Crystal	System	Method	Length of the new Ge-Si bond in the product (shorter of two) [Å]	Length of the new Ge-Si bond in the product (longer of two) [Å]
otherwise H-terminated Si(110)	reaction Ge2H6(g) → GeH3* + GeH3* (dissociative adsorption) at two top atoms that face each other across a trough (bare Si and bare Si), slab model with a 1.25 nm² lateral cell	r²SCAN+rVV10	2.39	2.39